DFT results

We ran LAK with a full core hole on r2SCAN geometries on an O atom (neighbours Ga at 1.85 Å (which has 4 O), Zn at 1.94 Å (4 O), In at 2.17 Å (5 O), In at 2.31 Å (5 O)) in low-density a-InGaZnO4 (ρ = 4.75 g/cm³) (pristine, quenched model 4, 1 eV broadening, energies calibrated against the measured ZnO peak) (remark: not checked against measurements; a learned potential made the glass) and found that its cross section at the 1st of 2 maxima in the O K-edge NEXAFS spectrum is 0.97 Mb and its absolute height of the 2nd of 2 peaks in the oxygen K-edge absorption spectrum is 1.16 Mb.